The recoil ejection of F from the surface of clean Al(100) surface after addition of 0.8 F/nm² (kick along the outward normal to the F atom, which has 2 F-Al bonds to the surface and is outermost, 1.27 nm² cell at 0 K) was studied in r2SCAN, where its mean F-Al bond length between it and the substrate before the kick equals 1.87 Å, its Bader charge on the kicked F atom before the kick equals -0.98 e and its avg. Bader charge (bonded Al neighbors, pre-kick) equals 0.55 e.